First-principles data

With r²SCAN, we obtain for the N–B complex (N_{i}–B_{Ga}) in wurtzite GaN (charge +2, Cs symmetry, local vibrational mode: the highest of 11, shared by the defect's B and N) an isotope shift of the harmonic wavenumber (¹⁵N in place of ¹⁴N at the defect's N) of -24.3 cm-1 and an isotope shift of the harmonic wavenumber (¹⁰B in place of ¹¹B at the defect's B) of 25.8 cm-1.